Computed values

r2SCAN meta-GGA run on low-density amorphous InGaZnO4 (5.24 g/cm³), O atom (bonded to 2 In and 1 Ga; to 1 In, 1 Ga and 1 Zn without the defect; 3.01 Å from the defect) at an O vacancy holding two H (charge +2; as one H on metal and a hydroxyl; the missing O was bonded to 2 In and 2 Zn; nearest metals Zn at 1.9 Å, Zn at 2.0 Å, In at 2.3 Å, In at 2.7 Å and Ga at 3.5 Å) (remark: not checked against measurements; a learned potential made the glass; without the cell's charged background, about 0.2 eV higher per unit of positive charge; with the core hole its sign may differ) finished: initial-state ΔBE(O 1s) vs. the O mean in the defect-free film = 0.06 eV, O 1s BE shift (initial state only, same atom, defective minus pristine) = 0.02 eV